According to harmonic transition-state theory on r2SCAN+rVV10//rev-vdW-DF2, the reaction Al(N(CH3)2)3Br* → Al(N(CH3)2)2Br* + N(CH3)2* on Al-terminated Al3Ta(110) (remark: the same calculation in rev-vdW-DF2 missed its lab check on barriers; the barrier may be too low, as DFT didn't follow the whole path) has a log10 of the forward rate constant in s⁻¹ (200 °C) of 10.1, a log10 of the forward rate constant in s⁻¹ (300 °C) of 10.5, a log10 of the forward rate constant in s⁻¹ (400 °C) of 10.9 and a log10 of the backward rate constant in s⁻¹ (300 °C, per site at unit coverages) of 0.0.

According to ωB97M-V//ωB97X-D3(BJ), the gas-phase dissociation SiMe3(OEt)⁺ → SiMe3⁺ + OEt (remark: not checked against measurements; a structure keeps a stray imaginary mode) has a dissociation energy at 0 K of 1.96 eV.

According to HSE06 on r2SCAN+rVV10 geometries, 2H-WS2 (P63/mmc) substitutionally doped with phosphorus to 5.7×10²⁰ cm⁻³ (1.56% of the sulfur sites) (bulk layered crystal, periodic array of neutral dopants, at the undoped r2SCAN+rVV10 lattice, no spin-orbit coupling) (remark: not checked against measurements) has a dopant scattering potential for holes (rms matrix element times cell volume, between states 0.57 Å⁻¹ apart and 0.52 eV from the band edge) of 130 eV Å³.

At the CCSD(T)//ωB97X-D3(BJ) level, the appearance of Mg⁺ from gas-phase MgO under electron impact (co-products: O + 2 e⁻) (remark: not checked against measurements) shows a thermochemical threshold energy at 0 K of 9.82 eV.

At the ωB97M-V//ωB97X-D3(BJ) level, gaseous Mo(MeCp)(CO)(NO) (name: carbonyl(methylcyclopentadienyl)(nitrosyl)molybdenum) shows a ground-state spin multiplicity of 1.

According to r2SCAN ΔSCF on r2SCAN+rVV10 geometries, a surface Hf atom (bonded to 6 O, and to F of the adsorbate; 1.9 Å below the adsorbate-free surface's top heavy atom) beside intact adsorbed SF6 on monoclinic HfO2(-111) hydroxylated to 2.3 bridged and 2.3 terminal OH groups/nm² (coverage 0.76 per nm²) (remark: its lab check passed, but had no case like this; its calibration, in a metal, may not carry over; less sure for a transition metal in a compound) has a core-level Hf 4f7/2 binding energy (from the vacuum level of the adsorbate-free surface, calibrated to one measured line) of 21.24 eV.

At the PBEsol + Kubo-Greenwood level, randomly placed Si vacancies in TiSi2 (Cmcm) (6.1 per 100 lattice sites, or 9% of the Si sites, atoms at rest, averaged over directions) (remark: not checked against measurements) shows a residual resistivity of 179 μΩ cm and a residual resistivity per defect concentration of 30 μΩ cm per % of sites.

According to r2SCAN+rVV10, layered hexagonal (held flat) AlN with Lu on 4.17% of the cation sites (stress-free, one quasi-random Al46Lu2N48 cell) has a mean Bader charge of Al of 2.52 e, a mean Bader charge of Lu of 1.92 e and a mean Bader charge of N of -2.50 e.

At the binary-encounter-Bethe (BEB) theory on Hartree-Fock orbitals with an ωB97M-V threshold level, gaseous IrI(CO)3 (name: tricarbonyliodoiridium) (remark: not checked against measurements; Hartree-Fock's electronic state may differ from DFT's) shows a total electron-impact ionization cross section at 70 eV of 17.5 Å², a total electron-impact ionization cross section at 100 eV of 17.2 Å², a total electron-impact ionization cross section at 200 eV of 14.0 Å², a total electron-impact ionization cross section at 500 eV of 8.45 Å² and a total electron-impact ionization cross section at 1000 eV of 5.19 Å².

According to rev-vdW-DF2, the reaction CN* → C* + N* on Ru(10-15) has a C-N distance in the transition state (breaking bond) of 2.04 Å, a magnitude of the transition state's imaginary frequency (rigid slab) of 415 cm-1, a net Bader charge on the adsorbate in the transition state of -1.22 e and a zero-point correction to the forward barrier of -0.04 eV.

At the B2GP-PLYP-D3(BJ)//ωB97X-D3(BJ) level, the gas-phase ion-pair formation e⁻ + WMe4 → WMe3⁺ + CH3⁻ + e⁻ (remark: not checked against measurements; a ground state's spin is unsure) shows a thermochemical threshold energy at 0 K of 9.91 eV.

According to DFT-PBEsol, Nb7B6C3 (Cmmm, #65) (r2SCAN structure, axes a < c < b) has a ballistic conductance per area (across the (111) plane) of 0.365 ×10¹⁵ S/m².

At the HSE06 ΔSCF on r2SCAN+rVV10 geometries level, a Zr atom (bonded to 4 O) of gaseous tetraisopropoxozirconium (Zr(OiPr)4) (isolated molecule) (remark: its lab check passed, but lacked some of these elements; its calibration, in a metal, may not carry over; less sure for a transition metal in a compound) shows a core-level Zr 3d5/2 binding energy (from the vacuum level, calibrated to one measured line) of 186.64 eV.

According to a collision-limit estimate on PBE0-D3(BJ), the gas-phase reaction [Y(SiMe3)3]2 → 2 Y(SiMe3)3 (remark: not checked against measurements) has a log10 of an upper bound on the high-pressure rate constant in s⁻¹ (200 °C) of -18.7, a log10 of an upper bound on the high-pressure rate constant in s⁻¹ (300 °C) of -11.6 and a log10 of an upper bound on the high-pressure rate constant in s⁻¹ (400 °C) of -6.6.

According to LC-ωPBE-D3(BJ)/SMD//B3LYP-D4, the reaction of the SiGe model cluster Si(GeH3)(OH)2-GeH3 with HF2⁻ and NH4⁺ in water that breaks the Si–Ge bond (3 further explicit waters, etchant at 1 mol/L, its parts already together, associative path) (remark: this method missed its lab check) has a Gibbs energy of the product complex relative to the separated reactants (25 °C) of -79.9 kJ/mol.

At the r2SCAN+rVV10 level, Ti-alloyed polar Pca2₁ ZrO2 with Ti on 6.25% of cation sites ((001) film at +1% biaxial strain, one quasi-random Zr30Ti2O64 cell, single domain, axis 1 the long one and 3 along the polarization as counted from fluorite) (remark: not checked against measurements) shows a piezoelectric constant e33 of -2.24 C/m², a piezoelectric constant e31 of -3.17 C/m², a piezoelectric constant e32 of -2.47 C/m², a piezoelectric constant e15 of -0.54 C/m² and a piezoelectric constant e24 of 0.64 C/m².

At the RPBE//rev-vdW-DF2 level, the reaction C2* → 2 C* on Mo/N-terminated β-Mo2N(001) (remark: the saddle has no imaginary mode on a rigid slab; a lower path, on which other bonds change too, may exist) shows an activation barrier from the adsorbed reactant of 1.85 eV.

According to detailed balance with unit sticking on r2SCAN+rVV10//rev-vdW-DF2, atomic I adsorbed on Ni/Si-terminated NiSi(010) (axes b < a < c) (remark: the same calculation in rev-vdW-DF2 missed its lab check on binding energies) has a log10 of the desorption rate constant in s⁻¹ (200 °C) of -15.7, a log10 of the desorption rate constant in s⁻¹ (300 °C) of -10.6 and a log10 of the desorption rate constant in s⁻¹ (400 °C) of -6.9.

According to scalar-relativistic CCSD(T), the magnesium–gold neutral-atom pair in isolation (lowest electronic state found, classical scattering by the repulsive part of the potential, by centre-of-mass energy) (remark: not checked against measurements) has a momentum-transfer cross section (at 100 eV) of 3.97 Å² and a momentum-transfer cross section (at 300 eV) of 2.40 Å².

According to DFT (LDA), zinc and vanadium co-doped zinc blende AlN, 25 at.% Zn and 12.5 at.% V on the cation sublattice (stress-free, one quasi-random Al30Zn12V6N48 cell) (remark: not checked against measurements) has an energy relative to the wurtzite phase of 31.8 meV per formula unit.

According to DFT-r2SCAN, an O atom (bonded to 2 In and 2 Zn; 3.19 Å from the defect) at an O vacancy holding one H (charge -1; as H on metal; the missing O was bonded to 2 In and 2 Zn; nearest metals Zn at 2.1 Å, In at 2.2 Å, In at 2.3 Å, Zn at 2.3 Å and Ga at 3.4 Å) in amorphous InGaZnO4 with a low mass density of 5.24 g cm⁻³ (remark: not checked against measurements; a learned potential made the glass; it may ionize in a larger cell; metals trap two of the electrons, and in HSE06 such forms are almost never as stable as charge +1; without the cell's charged background, about 0.2 eV higher per unit of positive charge; with the core hole its sign may differ) has an initial-state O 1s binding-energy shift (relative to its element's mean in the defect-free film) of 0.21 eV and an initial-state O 1s binding-energy shift (relative to the same atom without the defect) of -0.12 eV.

According to r2SCAN+rVV10, one He atom in GeS2 in non-crystalline form (at one cell's bottleneck, centred 2.49 Å from the nearest atom of the undisturbed glass, closest contact He to S 2.69 Å) (remark: not checked against measurements; a learned potential made the glass) has a barrier to permeation (highest point of the easiest path through the glass, relative to the free gas) of 0.27 eV, a barrier to diffusion (highest point of the easiest path through the glass, relative to the lowest site) of 0.29 eV and a zero-point correction to the barrier to permeation of 0.04 eV.

At the PBE0-D3(BJ) on r2SCAN+rVV10 geometries level, the reaction Si-Si + HF → Si-F + H-Si of one molecule with one Si-Si bond in H12Si108 model of a-Si:H with 10% H (at one 2.36 Å bond picked as typical, with the attacked Si bonded to 4 Si, and the leaving Si to 4 Si at angles of 88°, 102° and 111° to the bond) (remark: not checked against measurements; a learned potential made the glass; some cells of the glass have a lower form) shows an energy of the molecule beside the bond before it reacts (relative to the free gas and the empty glass) of 0.65 eV.

At the rev-vdW-DF2 level, the dissociation of adsorbed SiHF3 into adsorbed SiF3 and H on Mo/Si-terminated tetragonal MoSi2(110) (remark: it probably has a faster way to split; DFT didn't follow the whole path; an earlier saddle may be higher) shows a Si-H distance in the transition state (breaking bond) of 2.87 Å, a magnitude of the transition state's imaginary frequency (rigid slab) of 72 cm-1, a net Bader charge on the adsorbate in the transition state of -0.68 e and a zero-point correction to the forward barrier of -0.05 eV.